Crystal & Case & Theory & Remark & Result \\
\hline
InGaZnO$_{4}$ in a low-density amorphous state at 5.24 g/cm³ & Zn atom (bonded to 3 O; to 4 O without the defect; 1.60 Å from the defect) at an O vacancy holding one H (charge -1; as H on metal; the missing O was bonded to 1 In, 2 Ga and 1 Zn; nearest metals Zn at 1.6 Å, In at 2.0 Å, Ga at 2.3 Å, In at 3.2 Å and Ga at 3.4 Å) & r2SCAN & such values missed their lab check; a learned potential made the glass; it may ionize in a larger cell; metals trap two of the electrons, and in HSE06 such forms are almost never as stable as charge +1 & C_Q (e²qQ/h) of ⁶⁷Zn 18.1 MHz; electric field gradient asymmetry parameter 0.23 \\
amorphous In-Zn oxide (In:Zn = 1:5) & Zn atom (bonded to 4 O; 3.23 Å from the defect) at interstitial H (charge -1; as H on metal; nearest metals Zn at 1.6 Å, In at 2.1 Å, Zn at 2.6 Å, Zn at 3.2 Å and Zn at 3.2 Å) & LAK on r2SCAN geometries & such values missed their lab check; a learned potential made the glass; usually not the lowest form at this charge & C_Q (e²qQ/h) of ⁶⁷Zn 22.0 MHz \\
In-Zn-O in the amorphous phase (In:Zn at. ratio 1:3) & Zn atom (bonded to 4 O; 2.72 Å from the defect) at an O vacancy (charge 0; the missing O was bonded to 2 In and 2 Zn; nearest metals Zn at 1.6 Å, In at 2.0 Å, Zn at 2.2 Å, In at 2.6 Å and Zn at 2.7 Å) & HSE06 on r2SCAN geometries & such values missed their lab check; a learned potential made the glass; it may ionize in a larger cell & C_Q (e²qQ/h) of ⁶⁷Zn -23.4 MHz \\
a-In–Ga–Zn–O with cation ratio In:Ga:Zn = 3:1:2 & Zn atom (bonded to 4 O; 2.90 Å from the defect) at an O vacancy holding one H (charge +1; as H on metal; the missing O was bonded to 1 In, 1 Ga and 2 Zn; nearest metals Ga at 1.7 Å, In at 2.2 Å, Zn at 2.9 Å, Zn at 3.0 Å and Zn at 3.0 Å) & LAK on r2SCAN geometries & such values missed their lab check; a learned potential made the glass; includes a lasting rearrangement of the glass & C_Q (e²qQ/h) of ⁶⁷Zn 14.9 MHz \\
a-In–Ga–Zn–O with cation ratio In:Ga:Zn = 5:1:6 & Zn atom (bonded to 5 O; 3.51 Å from the defect) at interstitial H (charge -1; as H on metal; nearest metals In at 1.9 Å, Zn at 1.9 Å, Zn at 3.0 Å, In at 3.1 Å and In at 3.3 Å) & HSE06 on r2SCAN geometries & such values missed their lab check; a learned potential made the glass; usually not the lowest form at this charge & C_Q (e²qQ/h) of ⁶⁷Zn 23.4 MHz \\
a-In–Ga–Zn–O with cation ratio In:Ga:Zn = 2:1:1 & Zn atom (bonded to 4 O at 1.88 to 2.01 Å), defect-free, quenched sample 4 & LAK on r2SCAN geometries & such values missed their lab check; a learned potential made the glass & C_Q (e²qQ/h) of ⁶⁷Zn -24.4 MHz \\
In-Zn-O in the amorphous phase (In:Zn at. ratio 1:1) & Zn atom (bonded to 5 O at 1.99 to 2.38 Å), defect-free, quenched sample 3 & HSE06 on r2SCAN geometries & such values missed their lab check; a learned potential made the glass & C_Q (e²qQ/h) of ⁶⁷Zn -13.9 MHz \\
a-In–Ga–Zn–O with cation ratio In:Ga:Zn = 4:2:3 & Zn atom (bonded to 4 O at 1.86 to 2.02 Å), defect-free, quenched sample 2 & r2SCAN & such values missed their lab check; a learned potential made the glass & C_Q (e²qQ/h) of ⁶⁷Zn -27.3 MHz; electric field gradient asymmetry parameter 0.74 \\
Ga-Zn-O in the amorphous phase (Ga:Zn at. ratio 1:2) & Zn atom (bonded to 4 O; 2.70 Å from the defect) at an O vacancy holding two H (charge +2; as one H on metal and a hydroxyl; the missing O was bonded to 2 Ga and 1 Zn; nearest metals Ga at 1.8 Å, Ga at 1.9 Å, Zn at 2.3 Å, Zn at 2.7 Å and Zn at 3.6 Å) & HSE06 on r2SCAN geometries & such values missed their lab check; a learned potential made the glass & C_Q (e²qQ/h) of ⁶⁷Zn 22.6 MHz \\
Ga-Zn-O in the amorphous phase (Ga:Zn at. ratio 1:1) & Zn atom (bonded to 4 O; 3.79 Å from the defect) at an O vacancy (charge +2; the missing O was bonded to 2 Ga and 2 Zn; nearest metals Ga at 1.8 Å, Ga at 2.4 Å, Zn at 2.5 Å, Zn at 2.8 Å and Zn at 2.8 Å) & r2SCAN & such values missed their lab check; a learned potential made the glass; includes a lasting rearrangement of the glass & C_Q (e²qQ/h) of ⁶⁷Zn -20.2 MHz; electric field gradient asymmetry parameter 0.60 \\
a-In–Ga–Zn–O with cation ratio In:Ga:Zn = 1:3:6 & Zn atom (bonded to 4 O and 1 H; to 5 O without the defect; 2.20 Å from the defect) at an O vacancy holding one H (charge -1; as H on metal; the missing O was bonded to 2 Ga and 2 Zn; nearest metals Ga at 1.8 Å, Ga at 2.2 Å, Zn at 2.4 Å, Zn at 2.6 Å and Zn at 2.9 Å) & LAK on r2SCAN geometries & such values missed their lab check; a learned potential made the glass; metals trap two of the electrons, and in HSE06 such forms are almost never as stable as charge +1 & C_Q (e²qQ/h) of ⁶⁷Zn -21.3 MHz \\
In-Zn-O in the amorphous phase (In:Zn at. ratio 1:2) & Zn atom (bonded to 4 O; 3.35 Å from the defect) at an O vacancy (charge +2; the missing O was bonded to 2 In and 2 Zn; nearest metals In at 2.2 Å, Zn at 2.3 Å, Zn at 2.4 Å, In at 2.6 Å and Zn at 3.4 Å) & r2SCAN & such values missed their lab check; a learned potential made the glass; includes a lasting rearrangement of the glass & C_Q (e²qQ/h) of ⁶⁷Zn 23.5 MHz; electric field gradient asymmetry parameter 0.50 \\
a-In–Ga–Zn–O with cation ratio In:Ga:Zn = 1:3:2 & Zn atom (bonded to 4 O and 1 H; to 4 O without the defect; 1.82 Å from the defect) at an O vacancy holding two H (charge +2; as one H on metal and a hydroxyl; the missing O was bonded to 2 Ga and 1 Zn; nearest metals Ga at 1.7 Å, Zn at 1.9 Å, Ga at 2.5 Å, Ga at 3.1 Å and In at 3.5 Å) & LAK on r2SCAN geometries & such values missed their lab check; a learned potential made the glass & C_Q (e²qQ/h) of ⁶⁷Zn 14.2 MHz \\
a-In–Ga–Zn–O with cation ratio In:Ga:Zn = 1:1:2 & Zn atom (bonded to 4 O; 2.74 Å from the defect) at interstitial H (charge -1; as H on metal; nearest metals Zn at 1.7 Å, Zn at 1.9 Å, In at 2.2 Å, Zn at 2.7 Å and Ga at 3.5 Å) & HSE06 on r2SCAN geometries & such values missed their lab check; a learned potential made the glass; usually not the lowest form at this charge & C_Q (e²qQ/h) of ⁶⁷Zn 24.9 MHz \\
amorphous In-Ga-Zn oxide (In:Ga:Zn = 1:1:4) & Zn atom (bonded to 4 O; 3.14 Å from the defect) at interstitial H (charge +1; as a hydroxyl; nearest metals Zn at 2.3 Å, Ga at 2.5 Å, Zn at 2.5 Å, In at 2.6 Å and Zn at 2.9 Å) & HSE06 on r2SCAN geometries & such values missed their lab check; a learned potential made the glass; includes a lasting rearrangement of the glass & C_Q (e²qQ/h) of ⁶⁷Zn 13.2 MHz \\
amorphous Ga-Zn oxide (Ga:Zn = 1:5) & Zn atom (bonded to 4 O; 3.00 Å from the defect) at interstitial H (charge -1; as H on metal; nearest metals Zn at 1.6 Å, Zn at 2.7 Å, Zn at 2.8 Å, Zn at 3.0 Å and Zn at 3.2 Å) & r2SCAN & such values missed their lab check; a learned potential made the glass; usually not the lowest form at this charge; includes a lasting rearrangement of the glass & C_Q (e²qQ/h) of ⁶⁷Zn 32.3 MHz; electric field gradient asymmetry parameter 0.17 \\
amorphous In-Ga-Zn oxide (In:Ga:Zn = 2:1:3) & Zn atom (bonded to 4 O; 3.83 Å from the defect) at interstitial H (charge -1; as H on metal; nearest metals Ga at 1.7 Å, Zn at 2.0 Å, Zn at 2.4 Å, Zn at 2.8 Å and Zn at 3.2 Å) & r2SCAN & such values missed their lab check; a learned potential made the glass; usually not the lowest form at this charge & C_Q (e²qQ/h) of ⁶⁷Zn 9.8 MHz; electric field gradient asymmetry parameter 0.20 \\
a-In–Ga–Zn–O with cation ratio In:Ga:Zn = 5:1:3 & Zn atom (bonded to 4 O; 3.70 Å from the defect) at an O vacancy (charge +2; the missing O was bonded to 4 In; nearest metals In at 2.1 Å, In at 2.4 Å, In at 2.5 Å, In at 2.6 Å and Zn at 3.7 Å) & LAK on r2SCAN geometries & such values missed their lab check; a learned potential made the glass & C_Q (e²qQ/h) of ⁶⁷Zn 20.7 MHz \\
a-In–Ga–Zn–O with cation ratio In:Ga:Zn = 2:1:2 & Zn atom (bonded to 3 O and 1 H; to 4 O without the defect; 1.75 Å from the defect) at an O vacancy holding one H (charge -1; as H on metal; the missing O was bonded to 2 Ga and 1 Zn; nearest metals Zn at 1.7 Å, Ga at 1.8 Å, Ga at 2.6 Å, Zn at 2.9 Å and In at 3.2 Å) & LAK on r2SCAN geometries & such values missed their lab check; a learned potential made the glass; it may ionize in a larger cell; metals trap two of the electrons, and in HSE06 such forms are almost never as stable as charge +1; includes a lasting rearrangement of the glass & C_Q (e²qQ/h) of ⁶⁷Zn 14.0 MHz \\